a-InGaZnO (In:Ga:Zn = 2:1:2), O atom (bonded to 3 In at 2.07 to 2.12 Å), pristine structure from quench run 6; LAK on r2SCAN geometries (remark: such values missed their lab check; a learned potential made the glass); C_Q(¹⁷O): 4.61 MHz
a-InGaZnO (In:Ga:Zn = 5:1:3), O atom (bonded to 1 In, 1 Ga and 1 Zn; 1.68 Å from the defect) at interstitial H (charge +1; as a hydroxyl; nearest metals Ga at 2.3 Å, In at 2.5 Å, Ga at 2.8 Å, In at 2.9 Å and Zn at 3.0 Å); HSE06 on r2SCAN geometries (remark: such values missed their lab check; a learned potential made the glass; includes a lasting rearrangement of the glass); C_Q(¹⁷O): 3.02 MHz